First-principles data

Experimentally, MoSe2 (P63/mmc) has a density of 6.9 g/cm³ (hexagonal, 298 K). r2SCAN+D4 gives 2H-molybdenum(IV) selenide a ρ$_{calc}$ of 6.68 g cm⁻³ and a formation energy with respect to competing phases of -238 meV per atom.
r2SCAN+rVV10 gives LiSbS$_{2}$ (No. 12) a ρ$_{calc}$ of 3.64 g cm⁻³ and an E$_{coh}$ of 3.43 eV atom⁻¹.
optB86b-vdW gives WI$_{2}$F$_{6}$ (No. 12) a ρ$_{calc}$ of 4.49 g cm⁻³, a formation energy with respect to competing phases of 33 meV per atom and a DOS at the Fermi level of 0.02 per eV per atom.
DFT (r2SCAN) gives iridium(VI) oxide (No. 167) a ρ$_{calc}$ of 9.37 g cm⁻³, a formation energy with respect to competing phases of 110 meV per atom, an E$_{coh}$ of 4.52 eV atom⁻¹ and a DOS at the Fermi level of 0.44 per eV per atom.
r2SCAN+rVV10 gives NaGaOSe (No. 26) a ρ$_{calc}$ of 3.96 g cm⁻³, a formation energy with respect to competing phases of 22 meV per atom and an E$_{coh}$ of 3.97 eV atom⁻¹.
DFT (r2SCAN) gives Tl$_{8}$B$_{2}$Se$_{6}$BrCl (No. 1) a ρ$_{calc}$ of 6.95 g cm⁻³, a formation energy with respect to competing phases of 26 meV per atom and an E$_{coh}$ of 3.13 eV atom⁻¹.
DFT (r2SCAN) gives ReGaAl2 (P42/mnm) a ρ$_{calc}$ of 7.01 g cm⁻³, an E$_{coh}$ of 4.54 eV atom⁻¹ and a DOS at the Fermi level of 0.456 per eV per atom.
r2SCAN+rVV10 gives CoCu$_{2}$AgAu$_{7}$O$_{2}$ (No. 156) a ρ$_{calc}$ of 15.00 g cm⁻³, a formation energy with respect to competing phases of 41 meV per atom, an E$_{coh}$ of 4.09 eV atom⁻¹ and a DOS at the Fermi level of 0.22 per eV per atom.
In experiments on Ti3P (P42/n), the density is 4.64 g/cm³ (X-ray). DFT (r2SCAN) predicts that Ti$_{3}$P (No. 82) has a ρ$_{calc}$ of 4.72 g cm⁻³, a formation energy with respect to competing phases of 15 meV per atom, an E$_{coh}$ of 5.27 eV atom⁻¹ and a DOS at the Fermi level of 0.62 per eV per atom.
DFT (PBEsol) gives CsYbAuHg3 (P3m1) a ρ$_{calc}$ of 10.15 g cm⁻³ and a DOS at the Fermi level of 0.77 per eV per atom.
DFT (r2SCAN) predicts that Sr$_{5}$(AsO$_{4}$)$_{3}$Cl apatite has a ρ$_{calc}$ of 4.49 g cm⁻³, a formation energy with respect to competing phases of -14 meV per atom and an E$_{coh}$ of 5.09 eV atom⁻¹.
DFT (r2SCAN) predicts that LiNbTeO$_{5}$ (No. 4) has a ρ$_{calc}$ of 4.66 g cm⁻³, a formation energy with respect to competing phases of 6 meV per atom and an E$_{coh}$ of 5.20 eV atom⁻¹.